Calculated properties

Formula; Case; Theory; Remark; Result
amorphous SiO2 with 1.4 free OH per nm²; "etch step (*O)2SiF2 + Cl2(g) → (*O)SiClF2 + *OCl (Cl2 breaking the Si-O back bond; once the site has reacted with 1 HF), at the Si that starts bonded to F at 1.58, F at 1.58, O at 1.59 and O at 1.60 Å, whose 1.59 Å bond breaks, 1.45 nm² cell"; rev-vdW-DF2//r2SCAN+rVV10; "not checked against measurements; one patch of a glass that a learned potential made; one site of one small amorphous model; the surface is metastable, as it has a lower form"; "pre-reaction adsorption energy (negative = favorable) -0.35 eV; reaction energy from separated reactants to product 1.18 eV; reaction energy ΔE at the best site identified (product minus isolated reactants) 1.15 eV"
Si(110) surface with each topmost Si atom bonded to one H atom; etch step (*Si)(*SiH)2SiCl + H2O(g) → (*Si)(*SiH)SiCl(OH) + *SiH2 (H2O breaking the Si-Si chain bond), 1.25 nm² cell; rev-vdW-DF2//r2SCAN+rVV10; not checked against measurements; "pre-reaction adsorption energy (negative = favorable) -0.18 eV; reaction energy from separated reactants to product 0.59 eV"